* [In(NH₂OH)₃(H₂O)₃]³⁺ complex in water, octahedral, singlet, ligand bound by 3 O on N, protonated at amine N ×3; ligand, in any protonation state: hydroxylamine: B3LYP-D4/C-PCM with no outer waters bond length from In to the ligand's O on N 2.172 Å, shortest In–OH2 bond length 2.216 Å, d_max(In–OH2) 2.223 Å